alpha-silver aluminate; AFQMC; cohesive energy per atom: 5.181 eV atom⁻¹
H3OI [No. 160]; AFQMC; cohesive energy per atom: 2.927 eV atom⁻¹
AlPS2Se2 [No. 1]; AFQMC; cohesive energy per atom: 3.641 eV atom⁻¹
aluminum phosphide (AlP) [No. 136]; AFQMC; cohesive energy per atom: 4.234 eV atom⁻¹; vs measured: AlP (zincblende, F-43m): cohesive energy 4.21 eV per atom
lithium iodide (LiI) [No. 194]; AFQMC; cohesive energy per atom: 2.913 eV atom⁻¹; vs measured: LiI (Fm-3m): cohesive energy 544 kJ/mol (sum over several changes of state)
gold(I) iodide (AuI) [No. 67]; AFQMC; cohesive energy per atom: 2.511 eV atom⁻¹; vs measured: AuI (P42/ncm): cohesive energy 117.4 kcal/mol (298 K)
KHBr2 [I4/mcm]; AFQMC; cohesive energy per atom: 2.663 eV atom⁻¹
ordered MgGe0.5Si0.5N2 [No. 82]; AFQMC; cohesive energy per atom: 4.934 eV atom⁻¹
NiAs-type magnesium sulfide; AFQMC; cohesive energy per atom: 4.002 eV atom⁻¹; vs measured: MgS (Fm-3m): cohesive energy 4 eV per atom (from formation heats)
RbClF [No. 139]; AFQMC; cohesive energy per atom: 2.989 eV atom⁻¹
Sr2SCl2 [No. 166]; AFQMC; cohesive energy per atom: 4.470 eV atom⁻¹
zinc-blende strontium oxide [No. 216]; AFQMC; cohesive energy per atom: 4.964 eV atom⁻¹; vs measured: SrO (Fm-3m): cohesive energy 247 kcal/mol (298 K)